crystal	symmetry	functional	calculated difference between the direct and fundamental G0W0 band gaps without excitonic effects [eV]
tetragonal RaBa3SrO9	P4/nmm, no. 129	G0W0 from r2SCAN	0.00
monoclinic RbTh2As3O12	C2/c, no. 15	G0W0 from r2SCAN	0.00
tetragonal TiThO4	I4_1/a, no. 88	G0W0 from r2SCAN	0.14
tetragonal Al2MgSiP4	I-42m, no. 121	G0W0 from r2SCAN	0.00
Y2O2(CN2)	P-3m1	G0W0 from r2SCAN	0.03
monoclinic MoV2TiO10	Pc, no. 7	G0W0 from r2SCAN	0.17
trigonal CdAs2O6	P-31m, no. 162	G0W0 from r2SCAN	0.47
CsBa3(CN2)(N3)F4	Cmme	G0W0 from r2SCAN	0.00